trirutile Ta2ZnO6 (001) surface, 9.2 Å slab
functional: PBEsol
surface energy: 1.9 J m-2

Au2Pd5Sb (100) surface [I4/mmm, no. 139], 6.1 Å slab
functional: r2SCAN
surface energy: 1.3 J m-2

PtPdGe (11-20) surface [P3m1, no. 156], 4.1 Å slab
functional: SevenNet-l3i5 (machine-learned potential)
surface energy: 1.1 J m-2

RuMo4Nb5 (101) surface [P4/mmm, no. 123], 12.5 Å slab
functional: HISS
remark: doubtful: it includes the strain energy of another functional's geometry
surface energy: 3.4 J m-2